{"compound": "La2OS2", "space_group": "Cmc21, No. 36", "method": "HISS+SOC", "calculated bandgap energy [eV]": 3.47}
{"compound": "Sn3PbF12", "space_group": "P4/mmm, No. 123", "method": "PBEsol", "remark": "doubtful: the cell and its end members may not have kept one structure", "energy of mixing ΔE_mix (reference states: SnF3 and PbF3, both in space group Fm-3m) [meV per atom]": -12.21}
{"compound": "AgBGeO4", "space_group": "I-4, No. 82", "system": "(100) surface, 4.9 Å slab", "method": "r2SCAN", "calculated bandgap energy [eV]": 2.45}
{"compound": "PdNiGa", "space_group": "P4/nmm, No. 129", "system": "Al_Ga, 1 out of 8", "method": "HSE06", "DOS near EF (about ±0.4 eV) [states/eV per atom]": 0.365}
{"compound": "Mg3Y3PtCu2", "space_group": "P-62m, No. 189", "method": "MS-B86bl", "cell volume per atom [Å³/atom]": 21.7}
{"compound": "VTaCSe2", "space_group": "P3m1, No. 156", "method": "r²SCAN+rVV10", "remark": "doubtful: it includes the strain energy of another functional's geometry", "enthalpy of formation [eV atom⁻¹]": -0.82}
{"compound": "NpCo2", "space_group": "Fd-3m", "system": "Ni substituting for Co, 1 in 16", "method": "PBEsol", "substitutional energy [eV]": 0.01}
{"compound": "trirutile-type MgBi2O6", "system": "Nb_Mg, 1 out of 4", "method": "PBEsol", "remark": "doubtful", "cell spin magnetic moment [μ_B]": 0.137, "highest spin magnetic moment among all atomic sites [μ_B]": 0.035}